Mg₂ZrIr₃ in No. 65
functional: GGA-PBEsol
K0: 176 GPa

MnFe₂CoNi₂ in No. 123
functional: MEAM (force field)
K0: 183 GPa

MgPdO₃ in No. 148
functional: r²SCAN
K0: 175 GPa

Cs₂PdSe₂ in No. 55
functional: HSE
K0: 26 GPa

Hf₇ZrSi₂C₄ in No. 8
functional: PET-MAD-S 1.6 (machine-learned potential)
K0: 166 GPa

SrCa₄S₅ in No. 12
functional: PET-MAD-S 1.6 (machine-learned potential)
K0: 58 GPa

Au₂CuSn₃ in No. 12
functional: PET-OMAD-S (machine-learned potential)
K0: 86 GPa

GaB5N6 in P-62m
functional: vdW-DF3-opt2
K0: 131 GPa

Ba₂In₃GaO₈ in No. 166
functional: r²SCAN
K0: 124 GPa

LaAu₃ in No. 194
functional: HSE
K0: 83 GPa

Pd₄Ag₂Hg in No. 71
functional: GGA-PBEsol
K0: 160 GPa

ScPdSn in No. 189
functional: PET-OMAD-S (machine-learned potential)
K0: 110 GPa